Calculations on the (100) surface of ZrO2 (space group Pca21) (8.0 Å film) with SevenNet-l3i5+D3(BJ) (machine-learned potential) yield a surface energy per unit area of 1.4 J/m^2. When ZrO2 (phase not stated) is measured, the mean surface energy is 0.6 J/m².
Calculations on VMoN2 (11-20) (space group #187) (thickness t = 8.5 Å) with PET-MAD-S 1.6 (machine-learned potential) yield a surface energy per unit area of 2.9 J/m^2.
With PBE, we obtain for Mg3Zn3SSe5 (010) (space group #8) (thickness t = 12.3 Å) a surface energy per unit area of 0.4 J/m^2.
Calculations on body-centered cubic Ta (001) (thickness t = 9.8 Å) with PBE (remark: doubtful: it includes the strain energy of another functional's geometry) yield a surface energy per unit area of 2.5 J/m^2. Measurements on Ta (bcc, Im-3m) find a mean surface energy of 2.8 J/m².
With LDA, we obtain for the (11-20) surface of Ga2AlAs3 (space group P3m1) (10.2 Å film) (remark: doubtful: it includes the strain energy of another functional's geometry) a surface energy per unit area of 0.9 J/m^2.
With LDA, we obtain for HfSnO4 (100) (space group #65) (thickness t = 13.6 Å) (remark: doubtful: it includes the strain energy of another functional's geometry) a surface energy per unit area of 1.2 J/m^2.
Calculations on cubic ScN (110) (thickness t = 16.0 Å) with PET-OMAD-S (machine-learned potential) yield a surface energy per unit area of 2.9 J/m^2.
With r2SCAN, we obtain for the (001) surface of MoSi2-type Au2Al (space group I4/mmm) (13.1 Å film) a surface energy per unit area of 1.3 J/m^2.
Calculations on IrPt3 (110) (space group #123) (thickness t = 7.9 Å) with optB88-vdW (remark: doubtful: it includes the strain energy of another functional's geometry) yield a surface energy per unit area of 2.3 J/m^2.
With MEAM (force field), we obtain for face-centered cubic Pd (001) (thickness t = 15.5 Å) a surface energy per unit area of 1.7 J/m^2. As measured, Pd (fcc, Fm-3m) has a mean surface energy of 2.1 J/m².
Calculations on MgPb (001) (space group #12) (thickness t = 10.7 Å) with EAM (force field) yield a surface energy per unit area of 0.5 J/m^2.
Calculations on Co2NiCu2 (001) (space group #71) (thickness t = 18.6 Å) with MACE-MPA-0 (machine-learned potential) yield a surface energy per unit area of 2.8 J/m^2.
Calculations on the (11-20) surface of ZnSiN2 (space group P3m1) (6.2 Å film) with RPBE (remark: doubtful: it includes the strain energy of another functional's geometry) yield a surface energy per unit area of 1.0 J/m^2.
With PBE, we obtain for SnO2 (0001) (space group #152) (thickness t = 12.8 Å) a surface energy per unit area of 0.3 J/m^2.
With r²SCAN+D4, we obtain for fcc Al (001) (thickness t = 8.0 Å) a surface energy per unit area of 1.3 J/m^2. Experimentally, Al (Fm-3m) has a mean surface energy of 1.08 J/m² (at the melting point).
With PBEsol+D3(BJ), we obtain for rh-In2O3 (0001) (thickness t = 7.3 Å) (remark: doubtful: it includes the strain energy of another functional's geometry) a surface energy per unit area of 1.4 J/m^2.
Calculations on Ca2Au2Pb (100) (space group #127) (thickness t = 11.9 Å) with PBEsol+D3(BJ) (remark: doubtful: it includes the strain energy of another functional's geometry) yield a surface energy per unit area of 1.4 J/m^2.
Calculations on the (100) surface of GeTiO4 (space group Cmmm) (13.0 Å film) with SevenNet-0 (machine-learned potential) yield a surface energy per unit area of 0.5 J/m^2.
Calculations on the (10-10) surface of MgScPtSi (space group P63mc) (3.7 Å film) with LDA (remark: doubtful: it includes the strain energy of another functional's geometry) yield a surface energy per unit area of 1.9 J/m^2.
Calculations on the (100) surface of InGaAl3As5 (space group Imm2) (8.1 Å film) with PET-OMAD-S (machine-learned potential) yield a surface energy per unit area of 0.7 J/m^2.
Calculations on the (100) surface of WMoC2 (space group Imm2) (5.8 Å film) with PET-OMAD-S (machine-learned potential) yield a surface energy per unit area of 3.7 J/m^2.
Calculations on the (100) surface of NiPb3P4 (space group I-42m) (14.8 Å film) with r2SCAN (remark: doubtful: it includes the strain energy of another functional's geometry) yield a surface energy per unit area of 0.3 J/m^2.
Calculations on the (100) surface of Mg3ZnO4 (space group I4/mmm) (8.5 Å film) with rigid-ion Morse (force field) yield a surface energy per unit area of 1.1 J/m^2.
With EAM (force field), we obtain for Al2Cu (10-10) (space group #164) (thickness t = 9.8 Å) a surface energy per unit area of 1.3 J/m^2.